First-principles data

| Crystal | Symmetry | System | Method | Result |
|---|---|---|---|---|
| PdTa₂ | No. 129 | - | DFT (r2SCAN) | lattice constant a 3.287 Å; cell length c 9.390 Å; density 15.33 g/cm^3; mean nearest-neighbor separation 2.750 Å; minimum nearest-neighbour distance 2.713 Å |
| I₃IrTe₆ | No. 167 | Br-for-I substitution (Br_I), 1 out of 12 | HSE06+D3 | lattice constant a 15.52 Å; cell length c 9.902 Å; average of the 2 shortest interatomic distances from the doping site 2.904 Å; relative variation of the volume per atom -0.932 % |
| USi3 | Pm-3m | Hf substituting for U, 12.5% Hf | DFT (r2SCAN) | lattice constant a 3.997 Å; average of the 12 shortest interatomic distances from the doping site 2.804 Å; relative variation of the volume per atom -0.741 % |
| Ge₄La₂Pd₃Ru | No. 115 | - | DFT (r2SCAN) | lattice constant a 4.302 Å; cell length c 10.35 Å |
| BaO₂Zn | No. 63 | - | DFT (r2SCAN) | lattice constant a 3.478 Å; b lattice parameter 11.99 Å; cell length c 5.945 Å |
| AlCo₂Fe | No. 225 | Cu-for-Co substitution (Cu_Co), 1 out of 16 | DFT (r2SCAN) | lattice constant a 5.685 Å; average of the 8 shortest interatomic distances from the doping site 2.511 Å; relative variation of the volume per atom 1.395 % |
| Sc5Hf3N8 | R-3m | C substituting for N (next to 2 Hf and 4 Sc), 1 in 16 | DFT (r2SCAN) | lattice constant a 6.386 Å; cell length c 15.64 Å; average of the 6 shortest interatomic distances from the doping site 2.251 Å; relative variation of the volume per atom 0.702 % |
| Ca2GeS4 | P21 | N substituting for S (site 3 of 4), 1 in 16 | hybrid DFT (HSE06) | lattice constant a 6.561 Å; b lattice parameter 6.815 Å; cell length c 7.704 Å; mean dopant–nearest-neighbour distance 1.825 Å; relative variation of the volume per atom 1.008 % |
| GaHK | No. 12 | - | DFT (r2SCAN) | lattice constant a 8.091 Å; b lattice parameter 4.710 Å; cell length c 7.324 Å; density 2.809 g/cm^3; K–neighbour distance averaged over the 4 closest atoms 2.752 Å |
| RbAgZnS2 | Cmme | - | DFT (r2SCAN) | lattice constant a 5.896 Å; b lattice parameter 13.45 Å; cell length c 6.371 Å |
| GeNiPd | No. 129 | Sb-for-Pd substitution (Sb_Pd), 1 out of 8 | DFT (r2SCAN) | lattice constant a 3.720 Å; cell length c 6.119 Å; average of the 13 shortest interatomic distances from the doping site 2.939 Å; relative variation of the volume per atom 4.572 % |
| GeMg₂O₈Sn₂ | No. 12 | - | hybrid DFT (HSE06) | lattice constant a 11.68 Å; b lattice parameter 3.092 Å; cell length c 9.832 Å |